First-principles data

- CsNa$_{2}$Bi intermetallic [Pmmn, No. 59]: r2SCAN volume 41 Å³/atom
- ordered InP$_{0.5}$As$_{0.5}$ [P3m1, No. 156], under biaxial strain of -1.2% in the (0001) plane: SevenNet-0 (machine-learned potential) volume 27 Å³/atom